Calculated properties

formula, symmetry, theory, remark, HgTe–MgTe mixing energy (F-43m endmembers as reference) [meV/atom]
HgMg₃Te₄, #215, LAK, doubtful: it includes the strain energy of another functional's geometry, 5.983
HgMgTe₂, #115, LAK, doubtful: it includes the strain energy of another functional's geometry, 10.56